Formula  Symmetry  Case  Functional  E_strained − E_unstrained [meV/atom]  σ (uniaxial, tension positive) [GPa]
ZrTi₃Se₁₂  Cm, monoclinic  +1% uniaxial strain along [100], other dimensions held  r2SCAN+D3(BJ)  0.536  0.921